Compound	Space group	Method	Result
NaLaPd₂In₄	Amm2	r²SCAN	ε2^inter(3 eV) 12; ε2^inter(5 eV) 5.1
ErScS₃	Pnma	r²SCAN	average net Bader charge per Er atom 2.00 e; average net Bader charge per Sc atom 1.87 e; average net Bader charge per S atom -1.29 e